Computed values

PtPdHgIn (space group Pmmm)
functional: DFT-r2SCAN
density of states within about 0.2 eV of the Fermi level: 0.415 states/eV per atom
mean Fermi velocity: 7.207 10⁵ m/s

Mg2PSb3 (space group Cmc21)
functional: SevenNet-l3i5 (machine-learned potential)
volume: 33 Å³/atom

α-silver antimony sulfide (space group #15), -1.2% (100) biaxial strain
functional: r2SCAN+rVV10
calculated smallest direct gap: 1.737 eV
lab value: unstrained AgSbS2 (miargyrite, C2/c): band gap = 1.7 eV

CuSr2LiO4 (space group #123)
functional: SevenNet-l3i5 (machine-learned potential)
formation energy: -2.0 eV/atom